Simulation summary

Crystal, Space group, Case, Functional, Lattice constant a [Å], Lattice constant c [Å], Mean distance from the doped site to its 6 nearest neighbours [Å], Change in volume per atom [%]
Ag2CdTiO4, P-3m1, "Ta substituting for Ti, 1 in 4", GGA-PBEsol, 3.126, 12.81, 2.046, 1.075